Simulation summary

LaYMg6 (space group P4/mmm) by PBEsol → V/N 25 Å^3/atom
orthorhombic Y2Ge5 (space group Pmmn) by PBEsol → V/N 20 Å^3/atom